Calculated properties

gaseous CF3CH2CF3, name: 1,1,1,3,3,3-hexafluoropropane by G0W0@ωB97X-D3(BJ)//ωB97X-D3(BJ) (remark: not checked against measurements) => binding energy of occupied level 11 (counted from the highest, with levels of like energy grouped) 20.2 eV, binding energy of occupied level 12 (counted from the highest, with levels of like energy grouped) 20.9 eV, binding energy of occupied level 13 (counted from the highest, with levels of like energy grouped) 20.9 eV, binding energy of occupied level 14 (counted from the highest, with levels of like energy grouped) 23.0 eV, binding energy of occupied level 15 (counted from the highest, with levels of like energy grouped) 24.2 eV, binding energy of occupied level 16 (counted from the highest, with levels of like energy grouped) 27.2 eV
the reaction C2H6* → C2H5* + H* on Al/Cu-terminated η2-CuAl(001) (axes b < c < a) by rev-vdW-DF2 (remark: not checked against measurements) => reaction energy (each species adsorbed separately) -0.07 eV
anatase TiO2(001) hydroxylated to 4.7 terminal OH groups/nm², surface Ti atom (bonded to 6 O; 1.5 Å below the adsorbate-free surface's top heavy atom) beside intact adsorbed SiHCl3, adsorbed at an areal density of 0.78/nm² by HSE06 ΔSCF on r²SCAN+rVV10 geometries (remark: its lab check passed, but had no case like this; the real surface's full reconstruction is left out; less sure for a transition metal in a compound) => core-level Ti 2p3/2 binding-energy shift (relative to the substrate's own line) -0.21 eV
orthorhombic NiSi (Pnma, No. 62), bound Br–vacancy pair, with the vacancy on the Si site,, Br coordinated by 6 Ni and 2 Si, vacancy formation energy included, Br from HBr releasing H2, removed Si referenced to elemental Si by RPBE on rescaled r²SCAN geometries (remark: not checked against measurements) => solution energy (without zero-point energy) 3.79 eV, solution energy (with zero-point energy from r2SCAN) 3.80 eV
cubic CoSi2 (Fm-3m, No. 225), Cu randomly substituted for Co, 17% of Co sites, equivalent to 5.8 per 100 total lattice sites by LDA on PBEsol geometries => density of states at the Fermi level 0.24 states/(eV atom)
Mo(CH2CHCH2)Cp(CO)2 adsorbed on Mo(110) precovered with 11.4 O per nm², slab area 1.75 × 10⁻¹⁴ cm² per cell by rev-vdW-DF2 (remark: this method missed its lab check on clean surfaces; the layer rearranges into a higher form than its reference, and a lower one may exist; it may split as it lands; the layer has a lower arrangement that the search missed) => change in adsorption energy from the clean surface (positive if weaker) 3.60 eV
YCl3·THF(g) → YCl2·THF(g) + Cl(g), thf: tetrahydrofuran by ωB97M-V//ωB97X-D3(BJ) (remark: not checked against measurements) => bond dissociation energy at 0 K 5.73 eV
orthorhombic Al3Ni (Pnma, No. 62), nearest-neighbor V_Al–O_i pair, aluminum vacancy on the 4c site by r²SCAN + defect scattering theory (remark: not checked against measurements) => residual resistivity in the dilute limit (averaged over directions) 46.8 μΩ cm per at.%, residual resistivity in the dilute limit (along a) 50.8 μΩ cm per at.%, residual resistivity in the dilute limit (along b) 35.9 μΩ cm per at.%, residual resistivity in the dilute limit (along c) 53.7 μΩ cm per at.%
bare Ag(111), Mo atom (in Cl4Mo; bonded to 4 Cl, and to 2 Ag of the surface) of the adsorbed product of the step MoCl5 → MoCl4* + Cl*, coverage 0.87 per nm² by r²SCAN on r²SCAN+rVV10 geometries (remark: may be in another magnetic state; the product may have lower forms) => Bader charge of Mo (ground state) 1.33 e, Bader charge of Mo (with the core hole, counting its charge) 1.15 e, local spin moment of Mo (ground state) -0.04 μB, local spin moment of Mo (with the core hole) 2.65 μB, adsorbate's gain of Bader electrons with the core hole (which overstates the charge transfer) 1.05
reaction Hf(cyclo[CCHCHCHCH])(NH)Cl* → Hf(cyclo[CCHCHCHCH])(NH)* + Cl* on Hf/N-terminated HfN(100) by harmonic transition-state theory on rev-vdW-DF2 (remark: this method missed its lab check on barriers) => log10 of the forward rate constant in s⁻¹ (200 °C) 2.3, log10 of the forward rate constant in s⁻¹ (300 °C) 4.2, log10 of the forward rate constant in s⁻¹ (400 °C) 5.5, log10 of the backward rate constant in s⁻¹ (300 °C, per site at unit coverages) 8.6
4H-SiC, vanadium atom occupying a silicon lattice site adjacent to a scandium atom occupying a silicon lattice site, 4H polytype, charge +1, spin 1/2, on the quasi-cubic site of Si and the quasi-cubic site of Si, about C1 symmetry, nucleus: Si with 4 C at 1.86 to 1.88 Å, 1.86 Å from the atom with the most spin by DD-PBE0 on HSE06 geometries (remark: the isotropic part lacks core polarization) => isotropic ²⁹Si hyperfine coupling a 25.7 MHz, axial ²⁹Si hyperfine coupling b (A∥ = a + 2b) -1.02 MHz
InF3(01-12), reaction In* + 3 F* + CH3SH(g) → In vacancy + InF2(SCH3)(g) + HF(g) at a top In atom (originally bonded to 6 F), periodic surface cell, 1.17 nm² in area by HSE06-D3(BJ)//r²SCAN+rVV10 (remark: r2SCAN+rVV10 missed its lab check on which materials etch) => overall reaction energy per atom removed 4.27 eV